crystal, system, method, remark, result
"Be-doped InAs (F-43m, 5.6×10²⁰ cm⁻³, 3.12% of In sites substituted)", "periodically repeated neutral impurity, at the pure host's r2SCAN+rVV10 lattice constants, SOC not included", r2SCAN meta-GGA, not checked against measurements, p/NA 1
Si3Ge (P-4m2) with B on 1.56% of the Ge sites (1.9×10²⁰ cm⁻³), "ordered alloy, periodic array of neutral dopants, at the undoped r2SCAN lattice, no spin-orbit coupling", LAK on r²SCAN geometries, not checked against measurements, p/NA 1
InP (F-43m) with 6.25% of the In atoms replaced by Be (1.2×10²¹ cm⁻³), "periodically repeated neutral impurity, at the pure host's r2SCAN+rVV10 lattice constants, SOC not included", HSE06 on r²SCAN geometries, not checked against measurements, p/NA 1; theoretical undoped host band gap 1.389 eV
"C-doped GaAs (F-43m, 3.4×10²⁰ cm⁻³, 1.56% of As sites substituted)", "regularly spaced neutral dopants, constrained to the pristine r2SCAN cell, no SO coupling", r2SCAN meta-GGA, not checked against measurements, p/NA 1